Calculated properties

At the transition-state theory on r2SCAN+rVV10 level, the reaction Si-O + H2 → Si-H + H-O of one molecule with one Si-O bond in La$_{2}$Si$_{2}$O$_{7}$ with an amorphous structure (reaction at Si in 4-fold O coordination, cleaving a representative 1.61 Å bond to O that is linked to 1 Si and 2 La at 100° and 143° to the cleaved bond) (remark: not checked against measurements; a learned potential made the glass; includes the molecule's move from another atom, where it may react more easily; the attacked bond doesn't fully break; no tunnelling or back reaction) shows a log10 of the prefactor in s⁻¹ (including the zero-point term, 25 °C) of 14.1, a log10 of the prefactor in s⁻¹ (including the zero-point term, 400 °C) of 13.4 and a log10 of the prefactor in s⁻¹ (including the zero-point term, 900 °C) of 13.2. According to harmonic transition-state theory on RPBE//rev-vdW-DF2, scission of surface-bound CNH$_{2}$ into surface-bound NH$_{2}$ and a carbon adatom on Pt(111) has a log10 of the forward rate constant in s⁻¹ (200 °C) of -10.8, a log10 of the forward rate constant in s⁻¹ (300 °C) of -6.7, a log10 of the forward rate constant in s⁻¹ (400 °C) of -3.9 and a log10 of the backward rate constant in s⁻¹ (300 °C, per site at unit coverages) of 3.8. According to r2SCAN molecular dynamics, the hafnium recoil atom in hafnium oxide (baddeleyite-type P2_1/c (a < b < c, β = 99°), 7-fold coordinated by O, 192 atoms, T = 0 K, PKA direction [-1 0.71 -0.52], 22° from the direction toward a bonded neighbour, passing 0.8 Å from the O atom 4.9 Å ahead) (remark: this method missed its lab check in oxides; from the kinematics of one head-on collision with a free atom) has a minimum H ion energy to give the threshold recoil (for any lasting damage) of 1390 eV, a minimum He ion energy to give the threshold recoil (for any lasting damage) of 362 eV, a minimum B ion energy to give the threshold recoil (for any lasting damage) of 144 eV, a minimum F ion energy to give the threshold recoil (for any lasting damage) of 89.4 eV, a minimum Ar ion energy to give the threshold recoil (for any lasting damage) of 52.0 eV and a minimum As ion energy to give the threshold recoil (for any lasting damage) of 37.3 eV. According to optB88-vdW//rev-vdW-DF2, the decomposition of SiH$_{2}$Br$_{2}$* into SiH$_{2}$Br* and Br* over Si/Ti-terminated TiSi$_{2}$(131) in the C54 phase (lattice constants ordered a < b < c) (remark: the same calculation in rev-vdW-DF2 missed its lab check; an adsorbate has partly split; it probably has a faster way to split) has an activation barrier from the adsorbed reactant of 0.13 eV. At the ωB97M-V/C-PCM//B3LYP-D4 level, the Ge-Ge bond oxidation by aqueous H$_{2}$SO$_{5}$ in wet etching of germanium (modeled as a Ge(GeH$_{3}$)(OH)$_{2}$-GeH$_{3}$ cluster) (3 extra waters included explicitly, relative to the preassociated etchant at 1 M, multistep oxidation path) (remark: this method missed its lab check; probably too high, as this functional overestimates saddles with a long O-O bond) shows a Gibbs energy of the second transition state relative to the separated reactants (2 Ge-O bonds form, Ge-Ge breaks, O-O breaks and 2 H transfers, 25 °C) of 108.2 kJ/mol. According to r2SCAN+rVV10, the band of the antisymmetric Si-O stretch of O bonded to two Si (one mode per cell) at the reacting site before the step O-SiMe3* + SiCl4 → O-SiCl3* + SiMe3Cl (earlier: SiMe3(NMe2) binds at O-H and loses NMe2 as HNMe2) on α-cristobalite SiO2(101) with 4.9 single silanols per nm² (1.6 nm² cell) (remark: not checked against measurements) has an infrared intensity (per cell, field normal to the surface) of 350 km/mol. According to r2SCAN+rVV10, the reaction SH* → S* + H* (decomposition of an adsorbed fragment; the group's H moves to a surface As atom that is three or more bonds from its site, and its S atom bonds to a surface Al atom that is two bonds from its site) at two bonded surface atoms (Al-SH and As-H) on otherwise clean AlAs(110) (1.36 nm² supercell) (remark: the saddle covers only part of the step; charges from the smooth valence density) has a Bader charge of the reacting Al atom at the transition state of 1.90 e, a Bader charge of the reacting As atom at the transition state of -1.84 e, a Bader charge of the reacting S atom at the transition state of -0.77 e and a Bader charge of the reacting H atom at the transition state of 0.01 e. According to ωB97M-V/C-PCM//B3LYP-D4, the reaction of H$_{3}$PO$_{4}$ with Ga(OH)$_{2}$(H$_{2}$O)–PH$_{2}$ (model compound for GaP) that cleaves the Ga–P linkage in aqueous solution (+1 explicit H₂O, etchant 1 mol/L, metal coordinates the incoming group first) (remark: this method missed its lab check; the metal has fewer neighbors than in many solids, so may react far more easily than its film; the metal may hold too few waters; ωB97M-V's barriers on metals are below measured ones) has a Gibbs energy barrier at 25 °C (largest rise from the reactants or any minimum reached first) of 59.6 kJ/mol and a log10 of the Eyring rate per bond in s⁻¹ (25 °C, 1 mol/L of etchant) of 2.3. At the ωB97M-V//ωB97X-D3(BJ) level, the gas-phase dissociation Co(CO)(NO)(py)⁺ → Co(CO)(NO) + pyridine⁺ (py: pyridine) (remark: not checked against measurements; spin-contaminated) shows a dissociation energy at 0 K of 4.18 eV. At the r2SCAN+rVV10 level, one Se atom on free-standing graphene with a trivacancy (remark: r2SCAN+rVV10 missed the one such barrier measured; bonds of the sheet break open; only between two bound sites, not for getting free; assumes that the spin changes freely) shows a barrier to pass through the sheet from where it lands of 0.92 eV. At the r2SCAN+rVV10 level, the reaction Si-N + H2 → Si-H + H-N of one molecule with one Si-N bond in hydrogenated amorphous silicon carbonitride (SiCN:H) with 21% H (modelled as Si46N32C26H28) (at one 1.74 Å bond picked as typical, with the attacked Si bonded to 2 N and 2 C, and the leaving N to 3 Si at angles of 90° and 129° to the bond) (remark: the glass is a bond-switching model; this glass's gap and easiest reactions may be those of defects) shows a theoretical gap of the cell at Γ (before the molecule comes) of 1.75 eV and a theoretical gap of the cell at Γ (with the molecule beside it, before it reacts) of 1.80 eV. According to optB88-vdW//rev-vdW-DF2, SiH$_{2}$I adsorbed on the Si-terminated Mo$_{3}$Si(110) surface precovered with 8.9 Si atoms/nm² (surface cell area 1.35 nm²) (remark: the same calculation in rev-vdW-DF2 missed its lab check on clean surfaces; an adsorbed state may be short-lived; the clean surface was searched harder than the layer) has a change in adsorption energy from the clean surface (positive if weaker) of 0.36 eV. According to HSE06 (partly with r2SCAN force constants) + T-matrix and Boltzmann transport, an arsenic interstitial defect (As$_\text{i}$) in c-boron phosphide (+1 charge state, 1 × 10²⁰ defects per cm³, excluding phonon scattering by free carriers) (remark: the same calculation in r2SCAN missed its lab check on dopants that give free carriers; from a small supercell, whose images affect the defect strongly) has a lattice thermal conductivity at 200 K of 189 W/(m K), a lattice thermal conductivity at 400 K of 101 W/(m K) and a lattice thermal conductivity at 600 K of 75.8 W/(m K). According to HSE, Mn on Hf's site in HfZrO4 (space group Pc) (polar orthorhombic phase, Hf and Zr in alternate (001) planes, charge -2, spin 5/2, about C1 symmetry, nucleus: O with 2 Zr at 2.07 to 2.20 Å, 1 Hf at 2.15 Å and 1 Mn at 2.34 Å, 2.34 Å from the atom with the most spin) has a principal ¹⁷O hyperfine value (smallest in size) of -4.09 MHz, a principal ¹⁷O hyperfine value (middle in size) of -4.29 MHz, a principal ¹⁷O hyperfine value (largest in size) of -7.36 MHz and a core-polarization part of the isotropic ¹⁷O hyperfine coupling of 0.49 MHz. According to r2SCAN-D4/SMD//B3LYP-D4 with no outer waters, the aqueous equilibrium [Pt(C2H7NO)(H2O)2]²⁺ + C2H7NO ⇌ [Pt(C2H7NO)2]²⁺ + 2 H2O (ligand, in any protonation state: ethanolamine) (remark: the same calculation in ωB97M-V/SMD missed its lab check; the method's mean absolute error on like measurements is 10.1 log units) has a log10 of the binding constant at 25 °C of 17.7. According to r²SCAN, solute Co atoms in niobium disilicide (space group P6$_{2}$22) (chemical-potential range limited by precipitation of the pure elements or by vacancies forming spontaneously, without other compounds as competing phases) (remark: not checked against measurements) has an equilibrium activation energy of diffusion as an interstitial, from its most stable site (Nb-rich) of 2.97 eV and an equilibrium activation energy of diffusion as an interstitial, from its most stable site (Si-rich) of 2.69 eV. At the r²SCAN level, Ta dopant at the fcc-Cu Σ19[1$\bar{1}$0](331) STGB (Cu substitutional site, 1.8 Å off the boundary plane, 1 solute/1.11 nm²) (remark: this method missed its lab check) shows a segregation energy from a substitutional site in bulk Cu (negative if bound) of -0.07 eV. At the r2SCAN+rVV10 level, the band of the bend of CH bonded to two C and Ru (mixed with the bend of CH bonded to two C and two Mo; the 6th highest in wavenumber of 6 such; 4 modes per cell) at the reacting site after the step RuCp2 → Ru(C5H5)* + C5H5* on clean Mo(110) (cell area 1.1 nm²) (remark: such values missed their lab check in r2SCAN+rVV10; the product may have lower forms) shows a harmonic wavenumber (intensity-weighted mean) of 784 cm-1 and a harmonic wavenumber with D in place of H of 592 cm-1. According to HSE06-D3(BJ)//r2SCAN+rVV10, the reaction Y(Me2amd)2* + F* + H(Me2amd)(g) → Y(Me2amd)3* + HF(g) (Me2amd = N,N'-dimethylacetamidinate) at a top Y atom (originally bonded to 8 F) on (010) YF$_{3}$ (1.66 nm² surface cell) (remark: not checked against measurements; a state may be metastable) has a reaction energy of the ligand's uptake of 2.23 eV. At the r²SCAN level, an Ir atom dissolved interstitially in amorphous GeS$_{2}$ (total cell charge +3, mean over cells of the lowest-energy site) (remark: a learned potential made the glass; charge or spin leaves the guest in some cells; the guest binds to a flaw of the glass in some cells) shows a Bader charge of Ir of 0.24 e and a net spin moment of 0.0 μB. At the HSE level, substitutional N on an O site near the amorphous Al$_{2}$O$_{3}$/amorphous In$_{3}$GaZn$_{2}$O$_{8}$ interface (distance to interface 1 = 0.1 Å, in a-In$_{3}$GaZn$_{2}$O$_{8}$, nearest neighbors 1 × Al, 1 × Ga, 1 × In) (remark: one site in one model; one charge is only metastable; the glass itself may hold the carrier; includes a wider rearrangement of the stack; an unsure charge correction; its depth differs with its charge; this method missed its lab check) shows a transition level above valence band of amorphous In3GaZn2O8 (+3/+2) of 2.66 eV, a transition level below conduction band of amorphous In3GaZn2O8 (+3/+2) of -0.40 eV, a transition level above valence band of amorphous Al2O3 (+3/+2) of 2.49 eV and a transition level below conduction band of amorphous Al2O3 (+3/+2) of 2.95 eV. At the optB86b-vdW on r2SCAN geometries level, solute Bi atoms in nickel disilicide (space group Fm$\bar{3}$m) (chemical-potential range limited by precipitation of the pure elements or by vacancies forming spontaneously, without other compounds as competing phases) (remark: the same calculation in r2SCAN missed its lab check; this route is in doubt) shows an equilibrium activation energy of diffusion by Si vacancies, from its most stable site (Ni-rich) of 0.63 eV and an equilibrium activation energy of diffusion by Si vacancies, from its most stable site (Si-rich) of 1.12 eV. At the r2SCAN+rVV10 level, tetrakis(dimethylamino)tin on bare titanium (0001) (coverage 0.84 per nm², reacted: split into SnC2H6N (on Ti), C2H5N (on Ti), 3 × H (on Ti), C2H6N (on Ti) and C2H4N (on Ti), 3 Sn-N and 3 C-H bonds opened) (remark: may include a change of the slab's magnetic state; the slab's magnetism is unchecked; the slab's magnetism is probably much exaggerated) shows a nonlocal dispersion term of the adsorption energy of -1.22 eV. According to r²SCAN, an O atom (bonded to 1 Ga and 3 Zn; 3.34 Å from the defect) at an O vacancy (charge 0; the missing O was bonded to 4 Zn; nearest metals Zn at 1.5 Å, Zn at 1.8 Å, Zn at 1.9 Å, Zn at 2.5 Å and Zn at 3.3 Å) in gallium zinc oxide (amorphous, 1 Ga per 5 Zn) (remark: not checked against measurements; a learned potential made the glass; with the core hole its sign may differ) has an initial-state O 1s binding-energy shift (relative to its element's mean in the defect-free film) of 0.16 eV and an initial-state O 1s binding-energy shift (relative to the same atom without the defect) of 0.28 eV.